Computed values

| compound | symmetry | method | result |
|---|---|---|---|
| MoIrPt2 | #25 | DFT-r2SCAN | magnitude of CQ(Ir) 64.3 MHz; highest-frequency Ir NQR line 32.2 MHz |
| Ba3PdAu | #12 | DFT-r2SCAN | magnitude of CQ(Au) 82.1 MHz; highest-frequency Au NQR line 41.4 MHz |
| RuOsSb4 | #10 | DFT-r2SCAN | magnitude of CQ(Os) 721 MHz; highest-frequency Os NQR line 385 MHz |
| ScIr2Si2 | #139 | DFT-r2SCAN | magnitude of CQ(Ir) 42.2 MHz; highest-frequency Ir NQR line 21.1 MHz |
| Sr2Rh3IrGa4 | #115 | DFT-r2SCAN | magnitude of CQ(Ir) 502 MHz; highest-frequency Ir NQR line 251 MHz |
| Li2Hg2TeO6 | #12 | DFT-r2SCAN | magnitude of CQ(Hg) 583 MHz; highest-frequency Hg NQR line 293 MHz |
| NiIrZn | #107 | DFT-r2SCAN | magnitude of CQ(Ir) 165 MHz; highest-frequency Ir NQR line 82.6 MHz |
| CaLaY2 | #166 | DFT-r2SCAN | magnitude of CQ(La) 9.84 MHz; highest-frequency La NQR line 2.11 MHz |
| Ba2AuF6 | Cmce | DFT-r2SCAN | magnitude of CQ(Au) 77.2 MHz; highest-frequency Au NQR line 40.7 MHz |
| BaIrGe3 | I4mm | DFT-r2SCAN | magnitude of CQ(Ir) 24.0 MHz; highest-frequency Ir NQR line 12.0 MHz |
| LaIrCN | #129 | DFT-r2SCAN | magnitude of CQ(Ir) 255 MHz; highest-frequency Ir NQR line 128 MHz; EFG tensor eigenvalue Vzz for C -1.76 ×10²¹ V/m² |
| NiPdPtAu | #99 | DFT-r2SCAN | magnitude of CQ(Au) 15.0 MHz; highest-frequency Au NQR line 7.51 MHz |
| MnAuSe2 | Ibam | r2SCAN+rVV10 | magnitude of CQ(Au) 529 MHz; highest-frequency Au NQR line 270 MHz |
| La4Os6O19 | #197 | DFT-r2SCAN | magnitude of CQ(Os) 418 MHz; highest-frequency Os NQR line 235 MHz |
| Co2AuSn4 | #166 | DFT-r2SCAN | magnitude of CQ(Au) 414 MHz; highest-frequency Au NQR line 207 MHz |
| LaHfAu2Ga2 | P-6m2 | DFT-r2SCAN | magnitude of CQ(Hf) 84.4 MHz; highest-frequency Hf NQR line 18.1 MHz; EFG tensor eigenvalue Vzz for Au 24.7 ×10²¹ V/m²; asymmetry parameter of the electric field gradient at Au 0.00; magnitude of CQ(Au) 327 MHz; highest-frequency Au NQR line 164 MHz |